Mn occupying Ru sites at the coincidence-lattice interface of RuAl(110) against Ti-terminated TiN(111), interfacial solute density of one atom per 1.64 nm², 13:21 surface cells in coincidence at 11.3°, TiN side strained by 1.7% and -1.2% by r2SCAN (remark: this method missed its lab check; an idealized interface, with no sites tried inside the TiN; the conductor would break within itself first) → Rice-Wang change in the work of separation per solute atom (negative if embrittling) (solute on the RuAl fracture surface) -0.66 eV, change in the work of separation per area (solute on the RuAl fracture surface) -0.06 J/m²
Ag at the Cu(111)/3C-SiC(111) coincidence interface with Si-terminated SiC, interfacial solute density of one atom per 0.72 nm², 13:9 surface cells in coincidence at 13.9°, SiC side strained by -1.4% and -1.4% by RPBE (remark: the same calculation in r2SCAN missed its lab check; an idealized interface, with no sites tried inside the SiC; the conductor would break within itself first) → Rice-Wang change in the work of separation per solute atom (negative if embrittling) (solute on the Cu fracture surface) -0.38 eV
sulfur solute at the Σ11[1$\bar{1}$0](113) symmetrical tilt grain boundary in face-centered cubic copper, 0.85 nm² per solute atom by PBEsol (remark: only its sign in r2SCAN was checked against measurements) → Rice-Wang change in the work of separation per solute atom (negative if embrittling) (solute left where the cleavage finds it) -1.65 eV
Cl substituting for Si at the Σ5 (210)[001] symmetric tilt grain boundary in fluorite NiSi2, one solute atom per 1.30 nm² by RPBE (remark: not checked against measurements; the cut leaves faces that lie above the crystal's plain ones) → Rice-Wang change in the work of separation per solute atom (negative if embrittling) (solute at its most stable site on either fracture surface) -2.70 eV
W on the Al site at the (112)[1$\bar{1}$0] symmetric tilt grain boundary in θ-CuAl$_2$, 0.83 nm² per solute atom by PBEsol (remark: not checked against measurements; the fracture surfaces are metastable) → Rice-Wang change in the work of separation per solute atom (negative if embrittling) (solute left where the cleavage finds it) 1.69 eV
Co segregant at the N-terminated Ir(111)/TiN(111) coincidence interface, interfacial solute density of one atom per 1.02 nm², 16:13 surface cells in coincidence at 13.9°, TiN side strained by 0.8% and 0.8% by PBEsol (remark: the same calculation in r2SCAN missed its lab check; an idealized interface, with no sites tried inside the TiN) → Rice-Wang change in the work of separation per solute atom (negative if embrittling) (solute on the TiN fracture surface) 0.30 eV
substitutional Mg on the Ru site at the Σ3 (112)[1$\bar{1}$0] symmetric tilt grain boundary of CsCl-type RuAl, 0.87 nm² per solute atom by PBEsol (remark: not checked against measurements) → Rice-Wang change in the work of separation per solute atom (negative if embrittling) (solute at its most stable site on either fracture surface) -2.18 eV
Zn-for-Ni substitution at the Σ5 (310)[001] symmetric tilt grain boundary in NiAl of CsCl type, 0.78 nm² per solute atom by RPBE (remark: not checked against measurements) → Rice-Wang change in the work of separation per solute atom (negative if embrittling) (solute at its most stable site on either fracture surface) -1.02 eV
interstitial C at the coincidence interface of CoAl(110) with Si-terminated 3C-SiC(111), interfacial solute density of one atom per 0.90 nm², 8:11 surface cells in coincidence at 12.4°, SiC side strained by 3.1% and -3.3% by r2SCAN (remark: this method missed its lab check; an idealized interface, with no sites tried inside the SiC; the host has moments that may be an artifact; may not be fully relaxed; the interface was relaxed in a higher electronic state) → Rice-Wang change in the work of separation per solute atom (negative if embrittling) (solute on the CoAl fracture surface) -0.18 eV, change in the work of separation per area (solute on the CoAl fracture surface) -0.03 J/m²
hcp Ru (11$\bar{2}$1)[1$\bar{1}$00] symmetric tilt grain boundary containing Ta, 0.84 nm² per solute atom by r2SCAN (remark: only its sign was checked against measurements; the host has moments that may be an artifact) → Rice-Wang change in the work of separation per solute atom (negative if embrittling) (solute at its most stable site on either fracture surface) -0.15 eV, change in the work of separation per area (solute at its most stable site on either fracture surface) -0.03 J/m²
S substituting for Ru at the coincidence interface of RuAl(110) with Ti(0001), one solute atom per 1.26 nm², matched at 10:18 surface cells, rotated by 5.3°, Ti strained by -2.2% and -4.2% by r2SCAN (remark: this method missed its lab check; an idealized interface, with no sites tried inside the Ti; the conductor would break within itself first) → Rice-Wang change in the work of separation per solute atom (negative if embrittling) (solute on the Ti fracture surface) -3.39 eV, change in the work of separation per area (solute on the Ti fracture surface) -0.43 J/m²
Nb at the coincidence interface of Mo(110) with Ti-terminated TiN(111), one solute atom per 0.98 nm², matched at 14:13 surface cells, rotated by 0.8°, TiN strained by 0.2% and -2.7% by PBEsol (remark: the same calculation in r2SCAN missed its lab check; an idealized interface, with no sites tried inside the TiN) → Rice-Wang change in the work of separation per solute atom (negative if embrittling) (solute on the Mo fracture surface) -0.26 eV
C substituting for Si at the coincidence interface of tetragonal MoSi2(110) with Si-terminated 3C-SiC(111), interfacial solute density of one atom per 0.71 nm², 4:9 surface cells in coincidence at 0.1°, SiC side strained by -2% and -2.3% by PBEsol (remark: the same calculation in r2SCAN missed its lab check; an idealized interface, with no sites tried inside the SiC; a lower, rearranged form isn't counted) → Rice-Wang change in the work of separation per solute atom (negative if embrittling) (solute on the MoSi2 fracture surface) 0.06 eV
atom of silicon replacing aluminum at the coincidence interface joining the (111) face of Al$_3$Sc to the (0001) face of ruthenium, solute coverage 1 atom per 0.87 nm², 3:13 coincidence cell, 16.1° rotation, Ru strained 2.7% and 2.7% by r2SCAN (remark: this method missed its lab check; an idealized interface, with no sites tried inside the Ru; the conductor would break within itself first) → Rice-Wang change in the work of separation per solute atom (negative if embrittling) (solute on the Ru fracture surface) 0.02 eV, change in the work of separation per area (solute on the Ru fracture surface) 0.00 J/m²
interstitial F at the coincidence interface of Si-terminated CoSi2(111) with N-terminated wurtzite AlN(000-1), one solute atom per 1.10 nm², matched at 9:13 surface cells, rotated by 13.9°, AlN strained by 0.7% and 0.7% by RPBE (remark: the same calculation in r2SCAN missed its lab check; an idealized interface, with no sites tried inside the AlN; a lower, rearranged form isn't counted; a lower, rearranged form on a fracture surface isn't counted; the conductor would break within itself first; includes a transfer of charge that parted faces wouldn't have) → Rice-Wang change in the work of separation per solute atom (negative if embrittling) (solute on the AlN fracture surface) -0.26 eV
Cu substituting for Sc at the coincidence interface of Al3Sc(111) with N-terminated TiN(111), one solute atom per 0.87 nm², matched at 1:4 surface cells, rotated by 0°, TiN strained by -3.4% and -3.4% by r2SCAN (remark: this method missed its lab check; an idealized interface, with no sites tried inside the TiN; the conductor would break within itself first) → Rice-Wang change in the work of separation per solute atom (negative if embrittling) (solute on the Al3Sc fracture surface) -0.05 eV, change in the work of separation per area (solute on the Al3Sc fracture surface) -0.01 J/m²
Al substituting for Si at the coincidence interface of Si-terminated CoSi2(111) with Ta-terminated WC-type TaN(0001), one solute atom per 0.86 nm², matched at 7:12 surface cells, rotated by 10.9°, TaN strained by -2.2% and -2.2% by RPBE (remark: the same calculation in r2SCAN missed its lab check; an idealized interface, with no sites tried inside the TaN; the conductor would break within itself first) → Rice-Wang change in the work of separation per solute atom (negative if embrittling) (solute on the CoSi2 fracture surface) 0.29 eV
cobalt at the Σ9 (114)[1$\bar{1}$0] symmetric tilt grain boundary in fcc rhodium, 1.23 nm² per solute atom by RPBE (remark: only its sign in r2SCAN was checked against measurements; the fracture surfaces are metastable) → Rice-Wang change in the work of separation per solute atom (negative if embrittling) (solute at its most stable site on either fracture surface) -0.10 eV
C substituting for Si at the (114)[1-10] symmetric tilt grain boundary in C11b WSi2, one solute atom per 0.82 nm² by PBEsol (remark: not checked against measurements) → Rice-Wang change in the work of separation per solute atom (negative if embrittling) (solute at its most stable site on either fracture surface) -0.62 eV
Re segregated to the Σ3(110) twist grain boundary of bcc Mo, 0.84 nm² per solute atom by RPBE (remark: only its sign in r2SCAN was checked against measurements) → Rice-Wang change in the work of separation per solute atom (negative if embrittling) (solute left where the cleavage finds it) 0.13 eV
interstitial C at the coincidence interface of C54 TiSi2(001) with Ru(0001), solute areal density 1/(0.79 nm²), lattice-matched with 1:3 surface cells at a relative rotation of 29.9°, Ru lattice strained 2% and 1.4%, lattice parameters ordered a < b < c by PBEsol (remark: the same calculation in r2SCAN missed its lab check; an idealized interface, with no sites tried inside the Ru; the conductor would break within itself first) → Rice-Wang change in the work of separation per solute atom (negative if embrittling) (solute on the Ru fracture surface) -1.32 eV
H segregant at the Ti-terminated Rh(111)/TiN(111) coincidence interface, interfacial solute density of one atom per 1.00 nm², 16:13 surface cells in coincidence at 13.9°, TiN side strained by -0.4% and -0.4% by RPBE (remark: the same calculation in r2SCAN missed its lab check; an idealized interface, with no sites tried inside the TiN; the conductor would break within itself first) → Rice-Wang change in the work of separation per solute atom (negative if embrittling) (solute on the Rh fracture surface) -0.48 eV
interstitial B solute at the [1$\bar{1}$0] Σ11 (113) symmetric tilt grain boundary in C1 CoSi$_2$, 0.94 nm² per solute atom by PBEsol (remark: not checked against measurements; the fracture surfaces are metastable) → Rice-Wang change in the work of separation per solute atom (negative if embrittling) (solute left where the cleavage finds it) 0.47 eV
C substituting for Si at the (101) twin boundary in C54 TiSi2, one solute atom per 0.80 nm², with a the shortest axis and c the longest by r2SCAN (remark: not checked against measurements; the host has moments that may be an artifact) → Rice-Wang change in the work of separation per solute atom (negative if embrittling) (solute at its most stable site on either fracture surface) -1.00 eV, change in the work of separation per area (solute at its most stable site on either fracture surface) -0.20 J/m², free-surface segregation energy from a substitutional site in bulk TiSi2 (negative if bound) (solute at its most stable site on either fracture surface) -2.58 eV
Cl substituting for Ru at the coincidence interface of RuAl(110) with Si-terminated 3C-SiC(111), one solute atom per 1.64 nm², matched at 13:20 surface cells, rotated by 16.1°, SiC strained by 0.8% and -1.3% by PBEsol (remark: the same calculation in r2SCAN missed its lab check; an idealized interface, with no sites tried inside the SiC) → Rice-Wang change in the work of separation per solute atom (negative if embrittling) (solute on the RuAl fracture surface) -2.74 eV
Si at the coincidence interface of Mo(110) with Si-terminated 3C-SiC(111), interfacial solute density of one atom per 0.84 nm², 6:5 surface cells in coincidence at 19.5°, SiC side strained by 2.3% and 0.2% by PBEsol (remark: the same calculation in r2SCAN missed its lab check; an idealized interface, with no sites tried inside the SiC) → Rice-Wang change in the work of separation per solute atom (negative if embrittling) (solute on the Mo fracture surface) -0.98 eV
substitutional W on the Al site at the Σ5 (310)[001] symmetric tilt grain boundary in L1₂-ordered Al$_3$Sc, 1.06 nm² per solute atom by PBEsol (remark: not checked against measurements) → Rice-Wang change in the work of separation per solute atom (negative if embrittling) (solute left where the cleavage finds it) 1.07 eV
Ti substituting for Ni at the (101) twin boundary in MnP-type NiSi, one solute atom per 1.01 nm² by PBEsol (remark: not checked against measurements; the fracture surfaces are metastable) → Rice-Wang change in the work of separation per solute atom (negative if embrittling) (solute at its most stable site on either fracture surface) -1.04 eV
Ti at the coincidence interface between Al(111) and Ti-terminated TiN(111), interfacial solute density of one atom per 0.90 nm², 13:12 surface cells in coincidence at 16.1°, TiN side strained by -1.7% and -1.7% by RPBE (remark: the same calculation in r2SCAN missed its lab check; an idealized interface, with no sites tried inside the TiN; may depend on the cell's size; the fracture surfaces are metastable; the conductor would break within itself first) → Rice-Wang change in the work of separation per solute atom (negative if embrittling) (solute on the TiN fracture surface) 1.98 eV
interstitial N at the coincidence interface of Al3Sc(111) with Ta-terminated WC-type TaN(0001), one solute atom per 0.87 nm², matched at 1:4 surface cells, rotated by 0°, TaN strained by -1.6% and -1.6% by RPBE (remark: the same calculation in r2SCAN missed its lab check; an idealized interface, with no sites tried inside the TaN; the conductor would break within itself first) → Rice-Wang change in the work of separation per solute atom (negative if embrittling) (solute on the Al3Sc fracture surface) -0.39 eV
H at the coincidence interface of Ir(111) with two sheets of graphene, one solute atom per 0.83 nm², matched at 13:16 surface cells, rotated by 13.9°, graphene strained by -0.5% and -0.5% by RPBE+D4 (remark: the same calculation in r2SCAN missed its lab check; an idealized interface, with no sites tried inside the graphene) → Rice-Wang change in the work of separation per solute atom (negative if embrittling) (solute on the Ir fracture surface) -0.16 eV
substitutional Mo on the Rh site at the Σ3 (111)[1$\bar{1}$0] symmetric tilt grain boundary of CsCl-type RhAl, 0.61 nm² per solute atom by RPBE (remark: not checked against measurements; the fracture surfaces are metastable) → Rice-Wang change in the work of separation per solute atom (negative if embrittling) (solute at its most stable site on either fracture surface) 0.77 eV